Simulation summary

Formula; Symmetry; System; Method; Remark; Minimum xenon ion kinetic energy to reach the recoil threshold for any stable defect [eV]; E_min of electrons to transfer Ed (any surviving defect) [keV]
WS2; -; recoiling S atom, 2H, struck atom bonded to 3 W, 150-atom supercell, T = 0 K, r2SCAN+rVV10 lattice, kick direction near 3° off [0001], 47° from pointing at a bonded neighbour, straight-line path 0.2 Å from the S atom 3.1 Å in front; r2SCAN molecular dynamics; "not checked against measurements; may be off, as a trajectory didn't conserve energy well; from the kinematics of one head-on collision with a free atom"; 54.2; 368
GaP; F-43m, no. 216; recoiling Ga atom, primary knock-on atom with 4 bonds to phosphorus, 0 K simulation cell of 144 atoms, launched roughly 3° off [111] and 3° from head-on toward a bonded neighbor, launch line passing 0.1 Å from the phosphorus atom 2.4 Å ahead; r2SCAN molecular dynamics; "not checked against measurements; from the kinematics of one head-on collision with a free atom"; 15.1; 329
HfO2; -; recoiling Hf atom, monoclinic baddeleyite, a < b < c, β = 99°, bonded to 7 O, 192-atom supercell at 0 K, recoil about 3° off a bond axis, pointing towards that neighbour, 3° from pointing at a bonded neighbour, 112° from the c axis, impact parameter 0.2 Å to the O atom 2.0 Å ahead; r2SCAN molecular dynamics; "this method missed its lab check in oxides; from the kinematics of one head-on collision with a free atom"; 50.3; 1570